[r2SCAN+rVV10] hydroxylated (1̄11) surface of monoclinic ZrO₂ with 4.5 bridging OH groups per nm², Br atom (in Br3Zr; bonded to Zr) of the adsorbed product of the step O-H* + ZrBr4 → O-ZrBr3* + HBr, adsorbed at an areal density of 0.75/nm² (remark: the product may have lower forms): d(Br–Zr) = 2.57 Å, height relative to the topmost heavy atom of the surface before adsorption = 2.5 Å